Computed values

Ge(100)-(2×1), with one SH and one H on each dimer, and every SH on the same side of the row, recoil ejection of SH from the surface, center-of-mass impulse on SH along the outward normal, with its S atom 0.23 Å below the highest atom and 1 S-Ge bond to the substrate, cell area 1.28 nm², T = 0 K
functional: r²SCAN molecular dynamics
remark: not checked against measurements
outward E_kin of SH after escape (estimate for 3.325 eV recoil): 0.10 eV
outward E_kin of SH after escape (estimate for 4.461 eV recoil): 1.33 eV